Calculated properties

Crystal; Theory; Interface spacing [Å]
α-silicon nitride-structured Si3N4 (10−10)/Ni (111) interface; r2SCAN+rVV10; 1.65